| formula | system | method | remark | standard deviation of the site-resolved initial-state N 1s XPS shifts [eV] |
|---|---|---|---|---|
| amorphous HfO2 between TiN(111) electrodes with 5.2 more O per nm² | mean line of the regular N atoms inside the electrode in a stack | PBEsol on r2SCAN geometries | one small model of the interface; the stack has a lower, rebuilt form | 0.02 |
| a-Al₂O₃ between two TaN(001) contacts | mean line of the regular N atoms inside the electrode in a stack | PBEsol on r2SCAN geometries | one small model of the interface; the stack has a lower, rebuilt form | 0.20 |
| orthorhombic Hf₀.₅Zr₀.₅O₂ thin film between (111)-oriented TiN electrodes | mean line of the regular N atoms inside the electrode in a stack | PBEsol on r2SCAN geometries | one small model of the interface | 0.02 |
| Al₀.₅Ga₀.₅N grown pseudomorphically on GaN(0001) | mean line of the regular N atoms inside the GaN in a stack | PBEsol on HSE06 geometries | one small model of the interface; the alloy is an ordered stand-in | 0.04 |
| Si3N4 on the polar faces of GaN | mean line of the regular N atoms inside the GaN in a stack | PBEsol on HSE06 geometries | one small model of the interface | 0.08 |